Calculated properties

Within r2SCAN+rVV10, the reaction O-H* + CoCp(CO)2 → O-Co(CO)2* + CpH (CoCp(CO)2 = dicarbonyl(cyclopentadienyl)cobalt) at a full inhibitor layer of acetic acid (bound by AcOH + OH* → C2H3O2* + H2O; 3.4 per nm²) on OH-terminated amorphous SiO2 (4.1 OH nm⁻²) (in-plane cell area 1.45 nm²) (remark: not checked against measurements; from a constrained structure, not a true saddle; one patch of a glass that a learned potential made; the slab has a lower form) is found to have an apparent barrier (transition state vs. separated reactants) of 2.24 eV, an activation energy Ea referenced to the adsorbed state of 2.93 eV and a shift of the transition-state energy by the inhibitor, inhibited less uninhibited surface, each at its best site of 1.12 eV.
The initial uptake of MoCl5 with no inhibitor on bare Mo(110) against amorphous HfO2 having 6.7 F·nm⁻² (precursor pressure of 10 Pa) was studied in transition-state theory on rev-vdW-DF2//r2SCAN+rVV10 (no better than guessing on published processes) (remark: this method missed its lab check on sticking probabilities; first steps on ideal surfaces, not a film's selectivity; one patch of a glass that a learned potential made; the limits are for a further step that takes 1 s or no time; the slab has a lower form; this approach missed its lab check on selectivity; uptake on Mo(110) may be too high; uptake on fluorinated HfO2 may be too low), where its lower limit of log10 of the uptake rate on Mo(110) over that on fluorinated HfO2 at 250 °C equals 0.0, its lower limit of log10 of the uptake rate on Mo(110) over that on fluorinated HfO2 at 400 °C equals 0.0, its lower limit of log10 of the uptake rate on Mo(110) over that on fluorinated HfO2 at 550 °C equals 0.0, its upper estimate of the decadic logarithm of the uptake-rate ratio of Mo(110) to fluorinated HfO2 at 250 °C equals 2.1, its upper estimate of the decadic logarithm of the uptake-rate ratio of Mo(110) to fluorinated HfO2 at 400 °C equals 5.5 and its upper estimate of the decadic logarithm of the uptake-rate ratio of Mo(110) to fluorinated HfO2 at 550 °C equals 7.6.
The reaction [C8H17O3P]H* + HfCp(NMe2)3 → [C8H17O3P]Hf(C5H5)(NMe2)2* + HNMe2 (HfCp(NMe2)3 = (cyclopentadienyl)tris(dimethylamido)hafnium) at a full inhibitor layer of octylphosphonic acid (bound by OctPO3H2 + OH* → PC8H17O3* + H* + H2O; 5.0 per nm²), less one molecule per cell, on OH-terminated amorphous HfO2 (6.7 OH nm⁻²) (10 Pa gas pressure, 1.19 nm² cell) was studied in transition-state theory on HSE06-D3(BJ)//r2SCAN+rVV10 (remark: not checked against measurements; from a constrained structure, not a true saddle; one patch of a glass that a learned potential made; the reference layer relaxed to a lower form; with estimated vibrations), where its Arrhenius activation energy for reaction from the adsorbed state (250 °C) equals 5.04 eV, its log10[k(250 °C)/s⁻¹] for the adsorbed precursor state reacting equals -40.4 and its log10 of the reactive uptake coefficient at 250 °C equals -53.5.
Within HSE06-D3(BJ)//r2SCAN+rVV10, WOCl4 adsorbed on a full inhibitor layer of aniline (bound by aniline + OH* → C6H6N* + H2O; 4.5 per nm²), less one molecule per cell, on OH-terminated amorphous Al2O3 (7.2 OH nm⁻²) (in-plane cell area 1.11 nm²) (remark: not checked against measurements; its electronic state is in doubt; one patch of a glass that a learned potential made; the slab has a lower form) is found to have a molecular ΔE_ads (negative for binding) of -0.75 eV.
The reaction Si-H* + MoOCl4 → Si-MoOCl3* + HCl on Si(100)-(2×1):NH2,H (one pair per dimer, NH2 confined to one side of the dimer row) (10 Pa gas pressure, 1.18 nm² cell) was studied in transition-state theory on optB88-vdW//r2SCAN+rVV10 (remark: r2SCAN+rVV10 missed its lab check on sticking probabilities; an electron probably moves on adsorption; with estimated vibrations), where its log10(net TOF / s⁻¹) at 150 °C, without competing reactions equals -0.1, its log10(net TOF / s⁻¹) at 250 °C, without competing reactions equals 2.0, its log10(net TOF / s⁻¹) at 350 °C, without competing reactions equals 1.9 and its log10(net TOF / s⁻¹) at 450 °C, without competing reactions equals 1.5.
Within optB88-vdW//r2SCAN+rVV10, an inhibitor layer of pinacolborane (bound by HBpin → BC6H12O2* + ½ H2) on bare Ru(0001) (1.57 nm² cell) (remark: r2SCAN+rVV10 missed its lab check on layers' densities and losses) is found to have a number of molecules per unit area at saturation (until sites run out or further molecules gain over 1.3 eV less than the first) of 2.5 molecules per nm².
Within transition-state theory on r2SCAN+rVV10, Mo(CO)6 adsorbed on Cu(100) carrying one Cl per two surface atoms in fourfold hollows, c(2×2) ordered (in-plane cell area 1.01 nm²) (remark: not checked against measurements) is found to have a log10 of the first-order rate constant for molecular desorption in s⁻¹ at 150 °C of 12.9.
The reaction O-H* + Ru(cymene)(chd) → O-Ru(chd)(cymene·H)* (Ru(cymene)(chd) = (1,3-cyclohexadiene)(p-cymene)ruthenium) on amorphous MoO3 with 4.1 OH/nm² (model of the native oxide on Mo) (in-plane cell area 1.46 nm²) was studied in HSE06-D3(BJ)//r2SCAN+rVV10 (remark: r2SCAN+rVV10 missed its lab check on barriers; a lower path may exist; a spin crossing wasn't calculated; a structure isn't fully relaxed; its electronic state is in doubt; one patch of a glass that a learned potential made), where its activation energy Ea referenced to the adsorbed state equals 1.85 eV and its apparent barrier (transition state vs. separated reactants) equals 0.04 eV.
H2 adsorbed on a full inhibitor layer of pivalic acid (bound by tBuCOOH → C5H9O* + O* + ½ H2; 2.6 per nm²) on pristine Mo(110) (in-plane cell area 1.54 nm²) was studied in RPBE//r2SCAN+rVV10 (remark: r2SCAN+rVV10 missed its lab check on layers' densities and losses), where its molecular ΔE_ads (negative for binding) equals 0.08 eV.
Within r2SCAN+rVV10, the reaction Mo(cht)(CO)3 → C10H7MoO3* + H* (by C-H scission; Mo(cht)(CO)3 = tricarbonyl(cycloheptatriene)molybdenum) at a full inhibitor layer of ethanol (bound by EtOH → C2H5O* + ½ H2; 6.7 per nm²) on pristine W(110) (in-plane cell area 1.48 nm²) (remark: not checked against measurements; a product has no bond to the surface, and might desorb; the inhibitors move aside, over an unknown barrier) is found to have a final-state energy with products adsorbed, relative to reactants at infinite separation of 0.45 eV.
The reaction HfCl4 → HfCl3* + Cl* at a full inhibitor layer of aniline (bound by aniline → aniline*; 1.3 per nm²) on pristine Ir(111) (in-plane cell area 1.59 nm²) was studied in r2SCAN+rVV10, where its length of the reacting Hf–Cl bond in the transition-state structure equals 3.54 Å and its length of the reacting Cl–Ir bond in the transition-state structure equals 2.39 Å.
The reaction [C4H9S]* + Hf(NMe2)4 → NMe2* + [C4H9S]Hf(NMe2)3 (Hf(NMe2)4 = tetrakis(dimethylamido)hafnium) at a full inhibitor layer of butanethiol (bound by BuSH + OH* → C4H9S* + H2O; 5.5 per nm²) on (0001) facet of wurtzite-type ZnO bearing 5.6 bridging hydroxyl (OH) groups per square nanometer (in-plane cell area 1.44 nm²) was studied in r2SCAN+rVV10 (remark: not checked against measurements; from a constrained structure, not a true saddle; the polar slab has an unscreened field), where its apparent barrier (transition state vs. separated reactants) equals 5.99 eV and its activation energy Ea referenced to the adsorbed state equals 6.55 eV.
MoF6 adsorbed on 4H-SiC(0001), with one H on each top Si atom (0.98 nm² cell) was studied in rev-vdW-DF2//r2SCAN+rVV10 (remark: not checked against measurements; an electron probably moves on adsorption; on the hexagonally stacked one of this polytype's two terraces), where its molecular ΔE_ads (negative for binding) equals -0.20 eV.
Within r2SCAN+rVV10, the reaction Ru(tmm)(CO)3 → Ru(tmm)(CO)2* + CO* (Ru(tmm)(CO)3 = tricarbonyl(trimethylenemethane)ruthenium) at a full inhibitor layer of (dimethylamino)trimethylsilane (bound by SiMe3(NMe2) → SiC5H14N* + H*; 2.7 per nm²) on clean CoSi2(111) terminated by a Si-Co-Si trilayer (in-plane cell area 1.10 nm²) (remark: not checked against measurements; a spectator ligand has slipped on or left its metal) is found to have a final-state energy with products adsorbed, relative to reactants at infinite separation of 1.30 eV.
The reaction [C3H4F3S]* + Ru(tmm)(CO)3 → [C3H4F3S]Ru(tmm)(CO)2* + CO (Ru(tmm)(CO)3 = tricarbonyl(trimethylenemethane)ruthenium) at a full inhibitor layer of CF3C2H4SH (bound by CF3C2H4SH → C3H4SF3* + ½ H2; 5.6 per nm²), less one molecule per cell, on bare TiN(100) (1.78 nm² cell, gas at 10 Pa) was studied in transition-state theory on optB88-vdW//r2SCAN+rVV10 (remark: not checked against measurements; from a constrained structure, not a true saddle; its electronic state is in doubt; with estimated vibrations), where its log10[k(250 °C)/s⁻¹] for the adsorbed precursor state reacting equals -33.3.
The reaction N-[C6H12BO2]* + Ru(EtCp)2 → N-Ru(EtCp)* + [C6H12BO2]EtCp (Ru(EtCp)2 = bis(ethylcyclopentadienyl)ruthenium) at a full inhibitor layer of pinacolborane (bound by HBpin + H* → BC6H12O2* + H2; 1.7 per nm²), less one molecule per cell, on a-Si3N4 with an areal density of 4.3 per nm² for NH2 and 4.3 per nm² for NH (in-plane cell area 1.16 nm²) was studied in r2SCAN+rVV10 (remark: not checked against measurements; from a constrained structure, not a true saddle; its edge-sharing tetrahedra may be unusually reactive; one patch of a glass that a learned potential made; the slab has a lower form), where its apparent barrier (transition state vs. separated reactants) equals 5.08 eV and its activation energy Ea referenced to the adsorbed state equals 6.20 eV.